Computed values

Zn4Se3S [P-43m] | HSE06 | calculated energy gap 2.51 eV
(103) TiHf$_{2}$N surface [Immm] | r2SCAN (remark: on (103), nearest to Hf) | r2SCAN E$_{act}$ for H$_{2}$O_ads dissociation 0.12 eV | r2SCAN TS energy for H$_{2}$O dissociation relative to the gas-phase molecule and clean surface -0.687 eV
Sn$_{2}$InNa [P2$_{1}$2$_{1}$2$_{1}$] | a fit to the RPA's screening (on r2SCAN's bands) | screening parameter μ 1.08 Å⁻¹
TaW3 [Fm-3m] | r2SCAN | calculated density 18.65 g cm⁻³ | formation energy ΔE$_{cp}$ relative to the most competing phases 6 meV atom⁻¹ | cohesive energy per atom 8.06 eV per atom | density of states at the Fermi level 0.40 per eV per atom